Simulation summary

PBEsol gives a (110)-oriented ScZrRh₂ surface in Fm3̄m (d_slab = 9.1 Å) a density of states within about 0.2 eV of the Fermi level of 0.552 states/eV per atom.

r²SCAN predicts that the (10-10) surface of Ca4RhAu3 in R-3m (4.3 Å film) has a surface energy of 0.81 J/m².